Calculations on AlB₅N₆ in P31m with PET-OMAD-S (machine-learned potential) yield a bulk modulus of 329 GPa.